{"formula": "baddeleyite-type HfO2", "case": "W_i, net spin 1 μB at charge +5 and 0 μB at charge +4", "xc": "DD-r²SCAN", "remark": "the spin is unsure; an unsure charge correction; such values missed their lab check", "photoluminescence linewidth at 0 K for recombination of a conduction-band electron with the defect in charge state +5 [eV]": 0.50}
{"formula": "a-InZnO (In:Zn = 1:2)", "case": "O atom (neighbours Zn at 2.00 Å (which has 4 O), In at 2.12 Å (5 O), In at 2.17 Å (5 O), In at 2.42 Å (6 O); 2.68 Å from the defect) at an O vacancy (charge +2; the missing O was bonded to 2 In and 2 Zn; nearest metals Zn at 2.2 Å, Zn at 2.7 Å, In at 2.8 Å, In at 3.0 Å and Zn at 3.1 Å)", "xc": "HSE06 ΔSCF on r²SCAN geometries", "remark": "not checked against measurements; a learned potential made the glass; without the cell's charged background, about 0.2 eV higher per unit of positive charge", "core-electron binding energy shift ΔCEBE of O 1s from the O mean in the defect-free film [eV]": -0.03}